Computed values

We ran diffusion Monte Carlo on cohesion (with LDA's fixed nodes) on GeSi$_{3}$C$_{4}$ (space group I-42m) and found that its cohesive energy by diffusion Monte Carlo is 6.23 eV per atom.

We ran diffusion Monte Carlo on cohesion (with LDA's fixed nodes) on GaRbH$_{3}$ (space group P2$_{1}$/c) and found that its cohesive energy by diffusion Monte Carlo is 2.40 eV per atom.

When LiGaSe2 (space group P-4m2) is calculated with diffusion Monte Carlo on cohesion (with LDA's fixed nodes), the cohesive energy by diffusion Monte Carlo is 3.51 eV per atom.